{"compound": "clean Si(100)-p(2×2) buckled-dimer surface after addition of 5.1 H atoms per nm²", "system": "recoil ejection of SiH from the surface, single 9.696 eV recoil event, entire SiH fragment knocked perpendicularly away from the surface, initially held by 3 Si–Si bonds with its Si atom 1.39 Å lower than the highest atom, lateral cell area 1.18 nm², 0 K", "method": "r2SCAN molecular dynamics", "outward z-displacement of SiH at time 75.12 fs [angstrom]": 3.51, "outward z-displacement of SiH at time 93.74 fs [angstrom]": 4.01, "outward z-displacement of SiH at time 115.68 fs [angstrom]": 4.52}